optB88-vdW predicts that Zr₄TiCu in P4/mmm, #123 has a density of states N(E) averaged over approximately E_F ± 0.2 eV of 1.251 states/eV per atom. AM05 gives LiNi₇ in Fm3̄m, #225 a density of states N(E) averaged over approximately E_F ± 0.2 eV of 1.143 states/eV per atom, a near-E_F spin polarization of -63.38 % and a largest on-site spin moment of 0.550 μB. GGA-PBEsol gives YNi₄In in F4̄3m, #216 a density of states N(E) averaged over approximately E_F ± 0.2 eV of 0.695 states/eV per atom. r2SCAN+rVV10 predicts that TaRuAgCu in Pmmm has a density of states N(E) averaged over approximately E_F ± 0.2 eV of 0.703 states/eV per atom and a mean carrier speed at the Fermi energy of 3.428 10⁵ m/s. r²SCAN gives HfIrCu in Cmcm (+0.8% biaxial strain in the (010) plane) a density of states N(E) averaged over approximately E_F ± 0.2 eV of 0.567 states/eV per atom, a strain-induced change in total energy of 1.711 meV per atom and an average in-plane stress (tensile positive) of 2.135 GPa. rVV10 gives cadmium germanium nitride (CdGeN₂) in R3m, #160 a density of states N(E) averaged over approximately E_F ± 0.2 eV of 0.143 states/eV per atom. DFT-LDA gives TiOsCoGa in F4̄3m, #216 (on the lattice of TiFeCoGa) a density of states N(E) averaged over approximately E_F ± 0.2 eV of 0.194 states/eV per atom, a mean carrier speed at the Fermi energy of 2.446 10⁵ m/s and a largest on-site spin moment of 0.000 μB. DFT-LDA predicts that Hf₃TaC₄ in I4/mmm, #139 has a density of states N(E) averaged over approximately E_F ± 0.2 eV of 0.203 states/eV per atom. GGA-PBEsol predicts that LaMoNAs in P4/nmm, #129 (on the lattice of LaRuNAs) has a density of states N(E) averaged over approximately E_F ± 0.2 eV of 0.600 states/eV per atom. GGA-PBEsol predicts that VPtGe in P21/m has a density of states N(E) averaged over approximately E_F ± 0.2 eV of 0.515 states/eV per atom. r2SCAN+rVV10 predicts that Ta₂CoAl₃ in R3̄m, #166 (at 5 GPa) has a density of states N(E) averaged over approximately E_F ± 0.2 eV of 0.730 states/eV per atom. GGA-PBEsol predicts that Ga3NAs2 in P3m1 (+1.2% biaxial strain in the (10-10) plane) has a density of states N(E) averaged over approximately E_F ± 0.2 eV of 0.100 states/eV per atom, a strain-induced change in total energy of 2.443 meV per atom and an average in-plane stress (tensile positive) of 1.799 GPa. HSE gives NiCu₃ in I4/mmm, #139 a density of states N(E) averaged over approximately E_F ± 0.2 eV of 0.275 states/eV per atom and a mean carrier speed at the Fermi energy of 9.057 10⁵ m/s. HSE gives A15-type V₃Ge (-1% uniaxial strain along [001]) a density of states N(E) averaged over approximately E_F ± 0.2 eV of 0.809 states/eV per atom, a strain-induced change in total energy of -1.329 meV per atom and a uniaxial stress σ (positive in tension) of -0.805 GPa. SCAN predicts that BaRuAs in P4/nmm (-1% biaxial strain in the (001) plane) has a density of states N(E) averaged over approximately E_F ± 0.2 eV of 0.622 states/eV per atom. r2SCAN+SOC predicts that ScZrSi₂P₂ in P4mm, #99 (on the lattice of ScZrSi2As2) (remark: doubtful) has a density of states N(E) averaged over approximately E_F ± 0.2 eV of 0.484 states/eV per atom. r2SCAN+SOC predicts that AgGeSb in P6₃mc, #186 (remark: doubtful) has a density of states N(E) averaged over approximately E_F ± 0.2 eV of 0.408 states/eV per atom. WC gives HfCoNiSi₃ in R3m, #160 (at 6 GPa) a density of states N(E) averaged over approximately E_F ± 0.2 eV of 0.346 states/eV per atom. DFT-LDA gives MgScYAl in F4̄3m, #216 a density of states N(E) averaged over approximately E_F ± 0.2 eV of 0.614 states/eV per atom, a mean carrier speed at the Fermi energy of 3.180 10⁵ m/s, a G_Hill of 41.56 GPa, an E_Hill of 103.2 GPa, an elastic stiffness constant C11 of 91.12 GPa and an elastic stiffness constant C12 of 54.29 GPa. OFR2 gives Nb₂CSb in P6₃/mmc, #194 (on the lattice of Hf2CSb) a density of states N(E) averaged over approximately E_F ± 0.2 eV of 0.714 states/eV per atom. DFT-LDA gives cubic perovskite BaFeO₃ (+2.4% biaxial strain in the (111) plane) a density of states N(E) averaged over approximately E_F ± 0.2 eV of 0.249 states/eV per atom, a near-E_F spin polarization of -27.86 %, a largest on-site spin moment of 2.706 μB, a strain-induced change in total energy of 15.04 meV per atom and an average in-plane stress (tensile positive) of 8.779 GPa. PBEsol+SOC gives MnPt₅ in Cmmm, #65 a density of states N(E) averaged over approximately E_F ± 0.2 eV of 1.045 states/eV per atom, a largest on-site spin moment of 3.699 μB and a maximum absolute local orbital moment of 0.031 μB. r2SCAN+SOC predicts that Au₄Ag₂ZnCd in I4/mmm, #139 has a density of states N(E) averaged over approximately E_F ± 0.2 eV of 0.278 states/eV per atom. MS2 predicts that Ti₂AlC in R3̄m, #166 has a density of states N(E) averaged over approximately E_F ± 0.2 eV of 0.335 states/eV per atom, a mean carrier speed at the Fermi energy of 4.221 10⁵ m/s and a total energy with respect to the P63/mmc structure of 43.78 meV per atom.